Crystal & Symmetry & Case & Functional & Remark & Result \\
\hline
rhombohedral Zr$_5$Ga$_2$C$_3$ & R$\bar{3}$m, No. 166 & interstitial Cl atom & r2SCAN & with one Ga atom pushed out of its site & volume that one added Cl atom takes up 5.8 Å³ \\
Ni7PdSi8 & P-1 & interstitial Cl & r2SCAN & - & volume that one added Cl atom takes up 24.5 Å³; change of the cell's net moment with one Cl atom added 0.00 μB \\
pyrochlore gadolinium ruthenate & - & interstitial Cl atom & r2SCAN & with one O atom pushed out of its site & volume that one added Cl atom takes up 20.3 Å³ \\
orthorhombic SrGd$_2$O$_4$ & Pnma, No. 62 & interstitial Cl atom & r2SCAN & with one O atom pushed out of its site & volume that one added Cl atom takes up 23.5 Å³ \\
cubic CuGa$_5$O$_8$ & F$\bar{4}$3m, No. 216 & interstitial Cl atom & r2SCAN & with one O atom pushed out of its site & volume that one added Cl atom takes up 21.0 Å³ \\
C40 niobium disilicide & - & interstitial Cl atom & r2SCAN & - & volume that one added Cl atom takes up 23.5 Å³; change of the cell's net moment with one Cl atom added 0.00 μB \\
monoclinic Hg$_2$ZnSe$_3$ & Cc, No. 9 & interstitial Cl atom & r²SCAN+rVV10 & - & volume that one added Cl atom takes up 30.0 Å³; change of the cell's net moment with one Cl atom added 0.00 μB \\
zinc silicate phase IV & - & interstitial Cl atom & r2SCAN & - & volume that one added Cl atom takes up 20.7 Å³; change of the cell's net moment with one Cl atom added 1 μB \\